First-principles data

Σ11 (441)/(-2-25)[1-10] asymmetric tilt grain boundary in CsCl-type RuAl | RPBE (remark: not checked against measurements) | W_sep (work of separation): 3.14 J/m²
amorphous Al2O3, one He atom, at one cell's bottleneck, in a ring of 4 Al and 4 O atoms, centred 1.82 Å from the nearest atom of the undisturbed glass, closest contact He to O 1.96 Å | transition-state theory on r2SCAN+rVV10 (remark: not checked against measurements; a learned potential made the glass; uncertain by an order of magnitude or more; a real film may be far more permeable) | log10 permeability coefficient (mol m⁻¹ s⁻¹ Pa⁻¹) for that cell at 25 °C, dilute gas: -48.3 | log10 permeability coefficient (mol m⁻¹ s⁻¹ Pa⁻¹) for that cell at 200 °C, dilute gas: -35.5 | log10 permeability coefficient (mol m⁻¹ s⁻¹ Pa⁻¹) for that cell at 400 °C, dilute gas: -29.0